NaAgBi2O6 [R3] by GGA-PBEsol (remark: doubtful: the cell and its end members may not have kept one structure) -> energy of mixing from AgBiO3 and NaBiO3 in the R-3 structure -0.882 meV/atom